Simulation summary

Na2CdO2 (Pbcn), ion: Na, by: vacancy, directions: 1 by a learned potential (on structures that it relaxed and DFT didn't) => activation energy for sodium migration by the vacancy mechanism along the most favourable path, from a machine-learned interatomic potential 0.17 eV